Simulation summary

Ni(BF4)F (space group C2/c)
functional: r2SCAN+U
formation energy per atom: -2.72 eV per atom

Mn1 N2 Rb1 (space group Cmce)
functional: r2SCAN
formation energy per atom: -0.36 eV per atom

UNF3 (space group P212121), no spin
functional: r2SCAN+rVV10
formation energy per atom: -2.89 eV per atom

SrY3Si8CN13 (space group P3)
functional: r2SCAN
formation energy per atom: -1.43 eV per atom

Pd4AgHg3 (space group Cmmm)
functional: r2SCAN
formation energy per atom: -0.22 eV per atom

Ga2O3 (space group P61)
functional: r2SCAN
formation energy per atom: -1.98 eV per atom
observed: Ga2O3 (C2/m): formation enthalpy -1079 kJ/mol

B3 Cd2 Ti2 (space group Cmcm)
functional: r2SCAN+rVV10
formation energy per atom: -0.67 eV per atom

Ni1 Ru15 Si16 (space group Fm-3m)
functional: r2SCAN
formation energy per atom: -0.60 eV per atom

O5 Si2 Sn1 (space group P2_1/c)
functional: r2SCAN
formation energy per atom: -2.58 eV per atom

Mg1 Se12 Si4 Sn5 (space group P312)
functional: r2SCAN+rVV10
formation energy per atom: -0.49 eV per atom

Ge2 Li2 Np1 (space group I4/mmm)
functional: r2SCAN
formation energy per atom: -0.51 eV per atom

In1 N6 Re3 (space group P6_3/mcm)
functional: r2SCAN
formation energy per atom: -0.15 eV per atom

RuIrZn6 (space group P-3m1)
functional: r2SCAN
formation energy per atom: -0.18 eV per atom

LaMg2Ni9 (space group R-3m)
functional: r2SCAN
formation energy per atom: -0.20 eV per atom

Cl2 Hg1 Mg1 S4 Sc2 (space group C2/m)
functional: HSEsol
formation energy per atom: -1.71 eV per atom

Be1 Cu2 S2 Se2 Si1 (space group P1)
functional: HSE06
formation energy per atom: -0.66 eV per atom

La3BiO6 (space group R-3)
functional: r2SCAN
formation energy per atom: -3.05 eV per atom

CoPO2Cl3 (space group P21/c)
functional: r2SCAN+U+rVV10
formation energy per atom: -1.38 eV per atom

C9 Ge1 In1 Mg4 Mo6 Ta6 (space group P1)
functional: r2SCAN
formation energy per atom: -0.38 eV per atom

SrHPO4 (strontium hydrogen phosphate) (space group P1)
functional: HSE06
formation energy per atom: -2.52 eV per atom
observed: SrHPO4 (phase not stated): formation enthalpy -431.3 kcal/mol (298 K)

Pb6 Pd1 Y2 (space group Fm-3m)
functional: r2SCAN
formation energy per atom: -0.20 eV per atom

In1 Nb2 S4 Sn1 (space group P-3m1), spin-restricted
functional: r2SCAN+rVV10
formation energy per atom: -0.99 eV per atom

VF4 (vanadium tetrafluoride) (space group Pmna)
functional: r2SCAN+U+rVV10
formation energy per atom: -2.97 eV per atom
observed: VF4 (P21/c): formation enthalpy -1343 kJ/mol (298 K)

rock-salt SrO (space group Fm-3m)
functional: HSEsol
formation energy per atom: -2.86 eV per atom
observed: formation enthalpy -592 kJ/mol (298 K)

Au4 Ge3 P5 (space group Pc)
functional: r2SCAN
formation energy per atom: -0.14 eV per atom

ZrSiO (space group P4/nmm)
functional: PBEsol
formation energy per atom: -1.89 eV per atom

As1 Mo3 Na3 Sb2 (space group P2_1/m)
functional: HSEsol
formation energy per atom: -0.30 eV per atom

Cr3 Ga1 W2 (space group P6_3/mmc)
functional: revTPSS
formation energy per atom: -0.02 eV per atom

B3 Hf1 Sn1 Ta1 (space group Cmcm)
functional: r2SCAN
formation energy per atom: -0.65 eV per atom

Gd1 Mg1 Sn1 (space group I4/mmm)
functional: r2SCAN
formation energy per atom: -0.65 eV per atom

t-aluminum fluoride
functional: r2SCAN
formation energy per atom: -3.85 eV per atom
observed: AlF3 (R-3c): formation enthalpy -1510 kJ/mol (298 K)

Ge3 La4 (space group I-43d)
functional: r2SCAN+rVV10
formation energy per atom: -0.98 eV per atom